DFT results

When TiSiO4 (space group Pmc21) is calculated with r²SCAN (remark: doubtful: it includes the strain energy of another functional's geometry), the E_form is -3.10 eV per atom.